{"compound": "distorted form of the adsorbate-free c-TaN(100) surface", "system": "surface Ta atom (bonded to 5 N, and to S of the adsorbate; 0.6 Å below the adsorbate-free surface's top heavy atom) beside intact adsorbed EtSH, adsorbed at a surface density of 0.65 × 10¹⁴ per cm²", "method": "r²SCAN on r²SCAN+rVV10 geometries", "remark": "the thin slab distorts; the surface is metastable, as it has a lower form", "initial-state Bader charge of Ta (no core hole) [e]": 1.83, "final-state Bader charge of Ta, including the core-hole charge [e]": 1.33}